DFT results

r²SCAN+rVV10 gives Be4CaCN2 (P4/mmm) an E_f of -0.9 eV atom⁻¹.
HSE06 predicts that Zr3O4TeS (P4/nmm) has a calculated band gap of 1.4 eV.
r2SCAN predicts that WV2Ti (F-43m) has a calculated band gap of 0.0 eV.
DD-r²SCANH with spin-orbit coupling predicts that Cd3NaKO4 (Cm) has an offset of the lowest direct gap above the band gap computed with DD-r²SCANH of 0.00 eV.
r2SCAN predicts that OsCaB (P63/mmc) has an E_f of -0.2 eV atom⁻¹.
r2SCAN predicts that Sn3Pb2Cs4 (P21) has a formation energy ΔEcp relative to the most competing phases of 51 meV per atom.
r2SCAN predicts that ferric selenide (C2/m) has a total magnetic moment per atom of 0.0 μ_B/atom.
PBE gives lead titanium oxide (P4122) a total magnetic moment per atom of 0.0 μ_B/atom.
r2SCAN gives Cs2CuBeF6 (P21/m) (remark: the magnetic order is undecided) a maximum local moment m_max of 0.77 μB, a magnetic polarization J of 0.06 T and an energy change from FM to the most stable non-FM ordering of 0.0 meV per magnetic atom.
r2SCAN predicts that MgZrSe2 (P63/mmc) has an elastic shear modulus of 55 GPa and an elastic modulus of 138 GPa.
r²SCAN+rVV10 predicts that Sn2Ag2Te3 (P-3m1) has a mean atomic volume of 29 Å^3/atom.
r2SCAN predicts that Ba2ThGeO6 (Fm-3m) has a total magnetic moment per atom of 0.0 μ_B/atom.